crystal	symmetry	system	theory	distance from Pt to C (the 4 nearest C) [Å]	stretching force constant between Pt and C (the 4 nearest C) [eV/Å²]
3C-SiC	F-43m	Pt on Si's site, charge +2	r²SCAN	2.01	9.0